GaSb (gallium antimonide) (F4̄3m, No. 216) (in tension along [111], other stresses relaxed) was studied in DFT-r2SCAN (remark: past the first instability in r2SCAN), where its d(Ga–Sb) of the most stretched bond at tensile strain ε = 15% equals 3.015 angstrom, its d(Ga–Sb) of the most stretched bond at tensile strain ε = 16% equals 3.055 angstrom, its d(Ga–Sb) of the most stretched bond at tensile strain ε = 17.5% equals 3.119 angstrom and its d(Ga–Sb) of the most stretched bond at tensile strain ε = 20% equals 3.246 angstrom.